First-principles data

monoclinic TlHgPS$_4$ in #11 / r2SCAN+rVV10 / formation enthalpy -0.33 eV per atom
magnesium metasilicate perovskite, v$_\text{O}$ center, Wyckoff position 8d at (0.2, 0.55, 0.7) / r2SCAN with HSE06 band edges / double acceptor level (−2/−1) above E$_v$ 7.16 eV / double acceptor level (−2/−1) below E$_c$ 0.78 eV
Cd2TeSe in P-4m2, (112) surface, ending in Cd over CdTeSe / r2SCAN+rVV10 / E$_{surf}$ 0.40 J m⁻²
orthorhombic Ba$_5$In$_4$Te$_4$S$_7$ in #44, neutral v$_\text{S}$ center, 2b position, fractional coordinates (0, 0.5, 0.18), sulfur-rich conditions / r2SCAN+rVV10 / formation energy 1.91 eV
zircon-type ZrSiO$_4$, titanium hopping between interstitial positions, q = +4 / CCSD(T) embedded in RPA+ (remark: In r2SCAN a form with the displaced host atom further from the guest, or the host further rearranged, lies up to 0.6 eV below the lowest compact form; this method missed its lab check) / migration barrier along [0 0 1] 0.69 eV
bixbyite diindium trioxide, (Ti$_\text{In}$ + C$_\text{O}$) complex / HSE06 hybrid DFT (remark: the host may rearrange around C_O–Ti_In(+5); C_O–Ti_In(+5) may not be converged; C_O(+6) may not be converged) / pair binding energy for E$_F$ = E$_v$ + E$_g$/2 (isolated defects minus complex) -0.72 eV
orthorhombic Gd$_3$AlO$_6$ in #36 / r2SCAN meta-GGA / theoretical bandgap 4.44 eV
tetragonal CuCd$_2$InS$_4$ in #121, (110) surface plane, outermost layer S, subsurface 2 Cd, from the bulk band edges / HSE06 hybrid DFT / CBM depth below vacuum 4.59 eV